First-principles data

At the Tersoff (force field) level, 10H-silicon carbide (P3m1, trigonal) (+2% uniaxial strain along [1-100], other dimensions held) shows a strain-induced change in total energy of 6.023 meV/atom and a σ_uniaxial (tensile > 0) of 9.710 GPa.

At the optB88-vdW level, HfSSe (P3m1) (+4.5% uniaxial strain along [0001], other dimensions held) (remark: without LO-TO splitting) shows a highest phonon wavenumber at q = 0 (without LO–TO splitting) of 291 cm-1.

At the PBE+U level, AgRh3Fe2O8 (R3m, rhombohedral) shows a formation energy from the elements of -1.21 eV per atom.

According to PET-OMAD-S+D3(BJ) (machine-learned potential), WSSe (P3m1, trigonal) has an energy difference ΔE with respect to the P-6m2 arrangement having 30% dissimilar-atom pairs of -3.884 meV/atom.

According to r2SCAN, AgSn (P3m1) has a formation energy from the elements of 0.19 eV per atom.

According to PET-OMat-S (machine-learned potential), Li4GeSiSe6 (Cm, monoclinic) has a shear modulus (VRH average) of 13.76 GPa, an aggregate Young's modulus Y (VRH) of 35.58 GPa, a ν_VRH of 0.293, a polycrystalline longitudinal sound velocity of 3.683 km s⁻¹, a polycrystalline shear wave velocity of 1.992 km s⁻¹ and a Debye temperature from elastic constants of 229.4 K.

At the MACE-MPA-0 (machine-learned potential) level, TiPt2NiSi4 (Pm) shows a mean atomic volume of 14.6 A^3/atom.

According to MACE-MPA-0 (machine-learned potential), NdAuAl (P63/mmc, hexagonal) has a lowest zone-centre optic mode frequency (negative when imaginary) of 53.26 cm-1.